{"formula": "Ti₈FeCoRh₂", "sg": "I4/mmm", "xc": "r2SCAN", "mean density of states in a window of roughly ±0.4 eV centred on EF [states/eV per atom]": 0.781, "enthalpy of mixing ΔH_mix from the P4/mmm end members Ti₄CoRh and Ti₄FeRh [meV per atom]": -0.544}
{"formula": "Sc₃Te₄", "sg": "Cmmm", "case": "vanadium dopant on a scandium site (site 1 of 2), 1/12 substitution", "xc": "r2SCAN", "mean density of states in a window of roughly ±0.4 eV centred on EF [states/eV per atom]": 0.354, "spin polarisation of the electronic states near the Fermi level [%]": -0.32, "total spin moment per cell [Bohr magnetons]": 2.712, "largest single-site spin moment (m_max) [Bohr magnetons]": 2.653}